First-principles data

| Formula | Symmetry | System | measured | Functional | Remark | Result |
|---|---|---|---|---|---|---|
| Ga4As3Bi | Pmm2 | Si_As defect (site 1 of 2), 8.33% Si-doped | - | PW91 | - | density of states within about 0.4 eV of the Fermi energy 0.094 states/eV per atom |
| ordered Hf0.5Zr0.5O2 | I41/a | Va_Zr^0 defect, 24-atom supercell, referenced to the pure elements | - | GGA-PBEsol | doubtful: the cell isn't fully relaxed | defect formation energy 16.57 eV |
| YNbSe4 | P2/m | - | - | PBE+D3(BJ) | - | mean interlayer distance 5.874 Å |
| AuCu | - | slab cut parallel to the (110) plane, ~10 Å thick | - | GGA-PBEsol | - | E_vac − E_F 4.92 eV |
| InAlO3 | R3c | - | - | rev-vdW-DF2 | - | conduction-band effective mass 0.29 m_0 |
| GaAl2As3 | Imm2 | (100) surface, film 8.0 angstroms in thickness | - | GGA-PBEsol | - | mean nearest-neighbour distance 2.443 Å; slab thickness d between the centres of the outermost atoms 6.546 Å; shortest nearest-neighbor distance 2.431 Å |
| ordered GaP0.8As0.2 | Imm2 | - | - | MACE-MPA-0 (machine-learned potential) | - | shear modulus (VRH average) 42.22 GPa; Hill Young's modulus E_H 107.6 GPa; VRH Poisson's ratio 0.274; Vickers hardness (empirical model) 6.375 GPa; longitudinal acoustic velocity (polycrystalline average) 5.649 km/s; polycrystalline transverse sound velocity 3.152 km/s |
| ordered Hf0.5Ti0.5Si2 | F222 | (110) surface, film 6.3 angstroms in thickness | - | GGA-PBEsol | - | density of states within about 0.2 eV of the Fermi energy 0.534 states/eV per atom |
| 1T-tin(IV) selenide | P-3m1 | two-dimensional structure, 2-layer-thick film | bulk SnSe2 (P-3m1): band gap 1.02 eV | HSE03 | - | calculated VBM–CBM gap 1.11 eV |
| LiC | Immm | (100) surface, film 9.1 angstroms in thickness | - | GGA-PBE | - | surface energy γ 0.48 J/m^2 |
| K4IrO4 | I4/m | Ir_i^0 defect, 36-atom host supercell | - | DFT-LDA | - | net spin magnetisation per cell 9 Bohr magnetons; highest spin magnetic moment among all atomic sites 1.508 Bohr magnetons |
| TiSiC2 | P3m1 | (11-20) surface, film 8.1 angstroms in thickness | - | r²SCAN | doubtful: it includes the strain energy of another functional's geometry | surface energy γ 2.04 J/m^2 |